formula; symmetry; case; theory; work function [eV]
HfRh3; Pm-3m, #221; (111) slab, thickness t = 4.5 Å; AM05; 4.3